DFT-r2SCAN gives MnCu2SiS4 (I-42m, tetragonal) a single-crystal elastic constant C11 of 111 GPa, a single-crystal elastic constant C12 of 74.9 GPa, a single-crystal elastic constant C13 of 67.4 GPa, a single-crystal elastic constant C33 of 105 GPa, a single-crystal elastic constant C44 of 41.4 GPa and a single-crystal elastic constant C66 of 43.9 GPa.
DFT-r2SCAN gives Sc5CuSe8 (F-43m, cubic) a single-crystal elastic constant C11 of 87.5 GPa, a single-crystal elastic constant C12 of 56.5 GPa and a single-crystal elastic constant C44 of 28.4 GPa.
DFT-r2SCAN gives Al5Zn2Hf (C2/m, monoclinic) (remark: elastically unstable) a single-crystal elastic constant C44 of -0.9 GPa, a single-crystal elastic constant C55 of 49.4 GPa, a single-crystal elastic constant C66 of 50.7 GPa, a single-crystal elastic constant C15 of -33.3 GPa, a single-crystal elastic constant C25 of -3.8 GPa and a single-crystal elastic constant C35 of -17.8 GPa.
DFT-r2SCAN predicts that Co2AsP (Pmn21) has a single-crystal elastic constant C11 of 299 GPa, a single-crystal elastic constant C12 of 131 GPa, a single-crystal elastic constant C13 of 117 GPa, a single-crystal elastic constant C22 of 316 GPa, a single-crystal elastic constant C23 of 121 GPa and a single-crystal elastic constant C33 of 271 GPa.
DFT-r2SCAN gives Li2NaBO3 (P21/c, monoclinic) a single-crystal elastic constant C46 of -12.3 GPa.
r2SCAN+rVV10 predicts that C8H8EuNO9 (P-1) has a single-crystal elastic constant C24 of -6.2 GPa, a single-crystal elastic constant C25 of -0.6 GPa, a single-crystal elastic constant C26 of -9.5 GPa, a single-crystal elastic constant C34 of 5.7 GPa, a single-crystal elastic constant C35 of 5.3 GPa and a single-crystal elastic constant C36 of 12.2 GPa.
DFT-r2SCAN gives RbSbBrF3 (P-1) a single-crystal elastic constant C45 of 0.3 GPa, a single-crystal elastic constant C46 of -1.7 GPa and a single-crystal elastic constant C56 of 1.0 GPa.
r2SCAN+rVV10 gives ZrInCuTe3 (Cmcm, orthorhombic) a single-crystal elastic constant C11 of 79.6 GPa, a single-crystal elastic constant C12 of 23.0 GPa, a single-crystal elastic constant C13 of 12.3 GPa, a single-crystal elastic constant C22 of 52.5 GPa, a single-crystal elastic constant C23 of 15.9 GPa and a single-crystal elastic constant C33 of 97.5 GPa.
r2SCAN+U+rVV10 predicts that Mn5CrO12 (C2/m) has a single-crystal elastic constant C46 of -3.4 GPa.
DFT-r2SCAN gives AlFeV6 (Pm-3, cubic) a single-crystal elastic constant C11 of 324 GPa, a single-crystal elastic constant C12 of 93.2 GPa and a single-crystal elastic constant C44 of 75.1 GPa.
DFT-r2SCAN predicts that La2RhPt3Ga4 (P-4m2) has a single-crystal elastic constant C11 of 168 GPa, a single-crystal elastic constant C12 of 109 GPa, a single-crystal elastic constant C13 of 113 GPa, a single-crystal elastic constant C33 of 164 GPa, a single-crystal elastic constant C44 of 44.1 GPa and a single-crystal elastic constant C66 of 28.1 GPa.
DFT-r2SCAN gives LaSc2Pd4Al (R-3m) a single-crystal elastic constant C11 of 149 GPa, a single-crystal elastic constant C12 of 75.7 GPa, a single-crystal elastic constant C13 of 68.4 GPa, a single-crystal elastic constant C33 of 83.1 GPa, a single-crystal elastic constant C44 of 31.7 GPa and a single-crystal elastic constant C14 of 2.4 GPa.